DFT results

In5Ga2P3As4 [R3m] by HSE06 -> calculated energy band gap 0.46 eV
Ni2Cu2Al [I4/mmm], +2% biaxial strain in the (001) plane by EAM (force field) -> minimum optical phonon frequency ω_min at the Γ point (imaginary modes negative) 130.0 1/cm
WPdNi2Ge2 [P4mm] by r²SCAN -> average volume per atom 13.6 Å^3/atom
MgSc2Cu [P4/mmm] by GGA-PBEsol -> bulk modulus 63 GPa
KAs4O6Br [P6/mmm] by GGA-PBEsol -> minimum optical phonon frequency ω_min at the Γ point (imaginary modes negative) 26.47 1/cm
Hf2VTiN4 [Pmm2], on the lattice of Hf2ZrTiN4 by HSE06 -> calculated energy band gap 0.00 eV
Zr4AuAg [P4/mmm] by HSE06 -> minimum optical phonon frequency ω_min at the Γ point (imaginary modes negative) 66.11 1/cm
Mg3ZnHg2O6 [Pm] by HSE06 -> average volume per atom 11.9 Å^3/atom
CaCu3Si [I4mm], on the lattice of CaPt3Si by LDA -> electronic DOS in a window of about ±0.2 eV centered on the Fermi energy 0.513 states/eV per atom
BaAuAs [P63/mmc] by PET-OMAD-S (machine-learned potential) -> formation enthalpy -0.91 eV atom⁻¹
MgRh2In [Fm-3m], on the lattice of MgNi2In by HSE06 -> electronic DOS in a window of about ±0.2 eV centered on the Fermi energy 0.241 states/eV per atom, avg. Fermi velocity vF 9.361 10⁵ m/s
Ag2GeMoN4 [I-4] by LDA -> effective mass of electrons 0.84 m_e
Ca3MgO4 [Cmmm], +0.8% uniaxial strain along [001] by r2SCAN+D3(BJ) -> minimum optical phonon frequency ω_min at the Γ point (imaginary modes negative) 134.7 1/cm, one-third of the trace of the high-frequency dielectric tensor 3.480, long-wavelength index of refraction (isotropic average) 1.865
B3 aluminum antimonide, +1.6% biaxial strain in the (110) plane by r²SCAN -> minimum optical phonon frequency ω_min at the Γ point (imaginary modes negative) 303.7 1/cm, average κL at 300 K 65.18 W m⁻¹ K⁻¹, orientation-averaged phonon thermal conductivity at 300 K for isotopically pure material 70.60 W m⁻¹ K⁻¹ [measured: unstrained AlSb (zincblende, F-43m): thermal conductivity = 0.56 W/(cm K) (polycrystal, 300 K, large grain)]
YLuPAsO8 [I-4m2] by GGA-PBEsol -> Debye characteristic temperature from elastic data 484.3 K
W2IrPt [Pmm2] by GGA-PBEsol -> average volume per atom 14.9 Å^3/atom
RbAgO2 [Cmcm] by GGA-PBEsol -> one-third of the trace of the high-frequency dielectric tensor 3.894, long-wavelength index of refraction (isotropic average) 1.973
Sn2Pb2S2TeSe [Pm], +2.4% uniaxial strain along [100], other dimensions held by HSE06 -> calculated lowest direct band-gap energy E_dir 1.358 eV
ReNiB2 [Amm2] by r²SCAN -> mass density 12.23 g/cm3, nearest-neighbor distance averaged over all atoms 2.030 Å, unit-cell edge length a 3.085 Å, lattice constant b 3.047 Å, lattice parameter c 7.696 Å, ⟨d⟩ from the Ni site to its 6 NNs 2.211 Å
ZrRhAuZn [I-4m2] by GGA-PBEsol -> minimum optical phonon frequency ω_min at the Γ point (imaginary modes negative) 111.4 1/cm
Ti3NbPd2 [P4/mmm] by WC -> electronic DOS in a window of about ±0.2 eV centered on the Fermi energy 1.229 states/eV per atom
MgSnPAs [Cc] by SevenNet-0 (machine-learned potential) -> G_Hill 17.37 GPa, Young's modulus E in the Hill approximation 46.56 GPa, polycrystalline Poisson's ratio ν (Hill average) 0.340, longitudinal acoustic velocity (polycrystalline average) 4.318 km s⁻¹, polycrystalline transverse sound velocity 2.126 km s⁻¹, Debye characteristic temperature from elastic data 237.2 K
Sn6STe5 [P-3m1] by MACE-MPA-0 (machine-learned potential) -> bulk modulus 40 GPa
Zn2Sn2P3As [C2] by GGA-PBEsol -> unit-cell edge length a 12.73 Å, lattice constant b 5.668 Å, lattice parameter c 5.681 Å, mass density 4.854 g/cm3, nearest-neighbor distance averaged over all atoms 2.410 Å, conventional unit cell angle β 116.5 deg
CrMn2Ga [Fm-3m], -1.2% biaxial strain in the (001) plane by r²SCAN (remark: doubtful: the run may have ended in a false, metastable or unconverged electronic or spin state) -> magnetization M 2.87 μB/atom
NaLi2BiI6 [R3], +3% biaxial strain in the (0001) plane, other dimensions held by PET-OMat-S (machine-learned potential) -> energy relative to the unstrained structure 6.626 meV/atom, half-trace of the in-plane stress tensor (compression negative) 0.894 GPa
Ca2ScNbO6 [R-3] by r²SCAN -> average volume per atom 12.4 Å^3/atom
Y2AlGaO6 [P21/c] by MACE-MPA-0+D3(BJ) (machine-learned potential) -> bulk modulus 193 GPa
TaSnSSe3 [P3m1] by r2SCAN+rVV10 -> electronic DOS in a window of about ±0.2 eV centered on the Fermi energy 0.515 states/eV per atom
GaB4As2P2Sb [P1] by GGA-PBEsol (remark: doubtful) -> effective mass of electrons 0.30 m_e
ordered CdSe0.25Te0.75 [Pmm2] by r²SCAN -> formation enthalpy -0.61 eV atom⁻¹
Sn4S3O3 [Cm] by rVV10 (remark: doubtful: the cell and its end members may not have kept one structure) -> formation energy referenced to the C2/m phases of Sn2O3 and Sn2S3 80.75 meV/atom